Calculated properties

* B20 RuGe (#198), -0.75% uniaxial deformation along [001]: r²SCAN energy difference ΔE with respect to the unstrained lattice 0.384 meV per atom, uniaxial tensile stress (negative in compression) -1.110 GPa
* SiCoGe (Pnma), -1% uniaxial strain along [010]: PET-OMat-S (machine-learned potential) energy difference ΔE with respect to the unstrained lattice 0.490 meV per atom, uniaxial tensile stress (negative in compression) -1.086 GPa
* Gd2S3-type yttrium oxide, -3% uniaxial deformation along [010]: r²SCAN energy difference ΔE with respect to the unstrained lattice 11.96 meV per atom, uniaxial tensile stress (negative in compression) -9.827 GPa
* 8H-silicon carbide, [11-20], [1-100] shear strain component = +1.8%: Tersoff (force field) energy difference ΔE with respect to the unstrained lattice 1.889 meV per atom, shear stress τ 3.247 GPa
* Cu3AsTe4 (#31), (001) biaxial strain, ε = +0.75%: PET-OMat-S (machine-learned potential) energy difference ΔE with respect to the unstrained lattice 0.809 meV per atom, average in-plane stress (tensile positive) 0.639 GPa
* ordered In0.25Al0.75P0.25As0.75 (#25), -2.4% uniaxial deformation along [001]: r²SCAN energy difference ΔE with respect to the unstrained lattice 3.047 meV per atom, uniaxial tensile stress (negative in compression) -1.674 GPa
* HfMo3N4 (#12), -2% uniaxial deformation along [001]: PET-OMAD-S (machine-learned potential) energy difference ΔE with respect to the unstrained lattice 5.168 meV per atom, uniaxial tensile stress (negative in compression) -8.163 GPa
* Zn3CuS4 (#215), +2% uniaxial deformation along [111]: SevenNet-0 (machine-learned potential) energy difference ΔE with respect to the unstrained lattice 2.384 meV per atom, uniaxial tensile stress (negative in compression) 1.936 GPa
* Mg3Nb6O11 (#164), (0001) biaxial strain, ε = -1.5%: MACE-MPA-0 (machine-learned potential) energy difference ΔE with respect to the unstrained lattice 4.755 meV per atom, average in-plane stress (tensile positive) -4.264 GPa
* LaNi2Ge (#63), (001) biaxial strain, ε = -1.6%: CHGNet 0.3.0 (machine-learned potential) energy difference ΔE with respect to the unstrained lattice 2.176 meV per atom, average in-plane stress (tensile positive) -1.270 GPa
* cubic antiperovskite Ca3SnO, (110) biaxial strain, ε = -0.75%: OFR2 energy difference ΔE with respect to the unstrained lattice 1.595 meV per atom, average in-plane stress (tensile positive) -1.154 GPa
* Nb2V3Mo (#166), (0001) biaxial strain, ε = -2%: PET-OMAD-S (machine-learned potential) energy difference ΔE with respect to the unstrained lattice 7.056 meV per atom, average in-plane stress (tensile positive) -3.750 GPa